Computed values

* CrHfAs$_2$ [P$\bar{3}$m1], (0001) in-plane biaxial strain of +2%, no out-of-plane cell relaxation: HSE06 density of states within about 0.4 eV of the Fermi level 0.362 states/eV per atom, largest spin moment on one atom 3.486 μB, energy relative to the unstrained cell 10.55 meV/atom, mean in-plane stress, positive in tension 4.338 GPa